Computed values

With harmonic transition-state theory on RPBE//rev-vdW-DF2, we obtain for the elementary step acac* + HCOOH* -> Hacac* + HCOO* on the Rh(100) surface (Hacac: acetylacetone (enol), acac: acetylacetonate) a log10 of the reverse rate constant in s⁻¹ at 300 °C, per site at unit coverages of 9.5. With harmonic transition-state theory on r2SCAN+rVV10//rev-vdW-DF2, we obtain for H loss from SiH3Cl* to give SiH2Cl* and H* on the Si-terminated (112) facet of tetragonal-phase MoSi2 already carrying 5.6 I adatoms per nm² (periodic surface cell of 1.24 square nanometres) (remark: the same calculation in rev-vdW-DF2 missed its lab check on clean surfaces' barriers; the surface itself rearranges; the layer rearranges into a higher form than its reference, and a lower one may exist; an adsorbed state may be short-lived; the search may have missed a lower arrangement of the layer) a log10 of the reverse rate constant in s⁻¹ at 300 °C, per site at unit coverages of 2.7. Calculations on the H2* + Cl* → HCl* + H* step on Al/Rh-terminated RhAl(110) bearing a Cl precoverage of 6.9 atoms per nm² (periodic surface cell of 1.01 square nanometres) with harmonic transition-state theory on optB88-vdW//rev-vdW-DF2 (remark: the same calculation in rev-vdW-DF2 missed its lab check on clean surfaces' barriers; an adsorbed state may be short-lived) yield a log10 of the reverse rate constant in s⁻¹ at 300 °C, per site at unit coverages of 9.5. With harmonic transition-state theory on optB88-vdW//rev-vdW-DF2, we obtain for the reaction SiH2I2* → SiHI2* + H* on Co/Si-terminated CoSi(100) precovered with 1.9 (EtCp) per nm² (1.56 nm² cell) (remark: the same calculation in rev-vdW-DF2 missed its lab check on clean surfaces' barriers) a log10 of the reverse rate constant in s⁻¹ at 300 °C, per site at unit coverages of 9.9 and a log10 γ (reaction probability per gas-phase collision with the surface, no blocking by the layer, 300 °C) of 0.0.